With DFT-r2SCAN, we obtain for ScZrSnC (P-3m1) a calculated electronic band gap E_g with SOC included of 0.00 eV. Calculations on CaBi2UO8 (Cmmm) with DFT-HSE06 yield a calculated electronic band gap E_g with SOC included of 0.00 eV. With DFT-r2SCAN, we obtain for Fe3PtAs4 (Pm) a calculated electronic band gap E_g with SOC included of 0.00 eV. Calculations on Ba2Sb (Pnma) with r2SCAN+rVV10 yield a calculated electronic band gap E_g with SOC included of 0.00 eV. With DFT-r2SCAN, we obtain for Y2AuZn4Al3 (P-4m2) a calculated electronic band gap E_g with SOC included of 0.00 eV. Calculations on ScAuZn4 (P6/mmm) with DFT-r2SCAN yield a calculated electronic band gap E_g with SOC included of 0.00 eV. With DFT-r2SCAN, we obtain for BiScTaO6 (P42nm) a calculated electronic band gap E_g with SOC included of 0.00 eV. Calculations on Y5Bi4As (I4/mmm) with DFT-HSE06 yield a calculated electronic band gap E_g with SOC included of 0.00 eV.